First-principles data

Formula  Space group  System  Functional  Remark  Result
KGaTe2  I4/mcm  -  r²SCAN+rVV10, from the elastic constants  -  polycrystalline longitudinal sound velocity 3.03 km/s; transverse elastic wave velocity v$_{t}$ of the polycrystalline material 1.80 km/s; elastic Debye temperature 186 K
nickel beryllium silicide (Ni$_{3}$BeSi$_{4}$)  No. 166  -  r2SCAN meta-GGA  -  calculated energy band gap 0.00 eV
barium cobalt boride (BaCo$_{12}$B$_{6}$)  No. 166  compare: mixture  DFT-LDA  -  DFT-LDA atomic volume 9.66 Å^3/atom; energy of formation ΔE$_{f}$ (DFT-LDA) -0.324 eV per atom; largest atomic magnetic moment in the local density approximation 0.69 Bohr magnetons
cesium palladium fluoride (CsPdF$_{3}$)  No. 140  -  r²SCAN+rVV10  -  mass density 5.78 g/cm3; energy relative to competing phases 68 meV/atom; cohesive energy per atom 3.70 eV per atom
N$_{2}$Nd$_{4}$S$_{3}$  No. 58  -  DFT (PBE)  4f moments left out  net magnetic moment μ 0.00 Bohr magnetons per atom
ordered Hg$_{0.5}$Zn$_{0.5}$Te  No. 122  -  r²SCAN+rVV10  -  formation energy from the elements -0.34 eV per atom
magnesium manganese oxide (MgMn$_{4}$O$_{8}$)  No. 8  -  r2SCAN meta-GGA  -  volume 10.2 Å^3/atom
hafnium manganese silicide (HfMn$_{2}$Si$_{2}$)  No. 57  -  r2SCAN meta-GGA  -  formation energy from the elements -0.54 eV per atom
GaGe$_{3}$O$_{6}$  No. 31  -  r2SCAN meta-GGA  -  calculated energy band gap 0.00 eV
Cl$_{6}$KMn$_{4}$N  No. 28  -  HSE06 hybrid DFT  -  calculated lowest direct bandgap 3.93 eV; mass density 2.67 g/cm3
IMoS  No. 216  -  rev-vdW-DF2  -  formation energy from the elements -0.66 eV per atom
magnesium cadmium antimonide (Mg$_{2}$CdSb$_{2}$)  No. 115  -  r²SCANh  -  net magnetic moment μ 0.00 Bohr magnetons per atom
AgIr(SO4)2  C2/m  -  G₀W₀@r²SCAN  -  minimum over k of E$_{c}$(k) − E$_{v}$(k) in r2SCAN-based G0W0 4.30 eV; energy of the minimum direct gap above E$_{g}$ in r²SCAN-based G₀W₀ 0.01 eV
europium rhodium hydride (Eu$_{2}$RhH$_{4}$)  No. 139  -  r2SCAN meta-GGA  -  volume 13.0 Å^3/atom
manganese iron sulfide (Mn$_{5}$Fe$_{2}$S$_{8}$)  No. 111  -  r²SCAN+rVV10  -  mass density 3.39 g/cm3; cohesive energy per atom 4.33 eV per atom
lithium germanide (LiGe)  No. 88  -  r2SCAN meta-GGA  -  net magnetic moment μ 0.00 Bohr magnetons per atom